Simulation summary

Compound; Symmetry; Method; Result
BaCe2Se3; P-3m1, No. 164; MACE-MPA-0 (machine-learned potential); E_f -1.85 eV/atom
CsSnCl3 (cesium trichlorostannate); Pnma, No. 62; DFT-r2SCAN; "mean electronic dielectric constant ε∞ 3.396; direction-averaged n(0) 1.843"